First-principles data

Calculations on a surface Ir atom (bonded to 9 Ir, and to 2 C of the adsorbate; 0.1 Å above the adsorbate-free surface's top heavy atom) beside intact adsorbed RuCp2 on bare Ir(111) (coverage 0.98 per nm²) with r²SCAN+rVV10 (remark: partly dissociated, with a bond stretched by over 18%; at best metastable, as a reacted form is lower) yield a shortest bond length Ir-Ir of 2.70 Å, a longest bond length Ir-Ir of 2.82 Å, a shortest bond length Ir-C (to the adsorbate) of 2.15 Å and a longest bond length Ir-C (to the adsorbate) of 2.23 Å.